crystal, case, theory, strongest force attracting the GaCl species back towards the surface [eV/Å], distance risen by the GaCl when the restoring force peaks [Å], emission angle θ with respect to the surface normal as the GaCl comes clear [deg], in-plane COM kinetic energy of the outgoing GaCl as it escapes the surface [eV], rotational and vibrational kinetic energy of GaCl on leaving the surface [eV], slab KE as the GaCl fragment clears the surface [eV]
"initially bare GaAs(110), then modified (added Cl: 5.9 per nm²)", "recoil ejection of GaCl from the surface, kick along the outward normal to the group GaCl as a whole, which has 2 Ga-As and 1 Ga-Cl bonds to the surface and whose Ga lies 1.95 Å below the highest atom, 1.35 nm² cell at 0 K, one trajectory after a recoil of 4.296 eV", r2SCAN molecular dynamics, 2.55, 0.910, 26, 0.10, 0.20, 0.45